reaction RuCp2* → Ru(Cp)* + (Cp)* on Ru(0001) precovered with 1.3 (Cp) per nm², 1.59 nm² cell / harmonic transition-state theory on rev-vdW-DF2 (remark: this method missed its lab check on clean surfaces' barriers; DFT didn't follow the whole path; may be too fast, as any rise to the separated fragments isn't counted) / log10 of the forward rate coefficient in s⁻¹ at 200 °C: 0.1 / log10 of the forward rate coefficient in s⁻¹ at 300 °C: 2.3 / log10 of the forward rate coefficient in s⁻¹ at 400 °C: 3.8 / log10 of the unblocked reaction probability per gas-surface encounter at 300 °C (no blocking by the layer): -8.0
H-transfer step from adsorbed CH3C(O)O to the Mo(321) surface, CH3C(O)O* → CH2C(O)O* + H* / harmonic transition-state theory on r²SCAN+rVV10//rev-vdW-DF2 (remark: the same calculation in rev-vdW-DF2 missed its lab check on barriers) / log10 of the forward rate coefficient in s⁻¹ at 200 °C: 4.4 / log10 of the forward rate coefficient in s⁻¹ at 300 °C: 5.6 / log10 of the forward rate coefficient in s⁻¹ at 400 °C: 6.5 / log10 of the reverse reaction rate per site in s⁻¹ at unit coverages and 300 °C: 1.8
IrF* → Ir* + F* on Ir(111) / harmonic transition-state theory on optB88-vdW//rev-vdW-DF2 (remark: the same calculation in rev-vdW-DF2 missed its lab check on barriers) / log10 of the forward rate coefficient in s⁻¹ at 200 °C: -1.3 / log10 of the forward rate coefficient in s⁻¹ at 300 °C: 1.3 / log10 of the forward rate coefficient in s⁻¹ at 400 °C: 2.9 / log10 of the reverse reaction rate per site in s⁻¹ at unit coverages and 300 °C: 13.0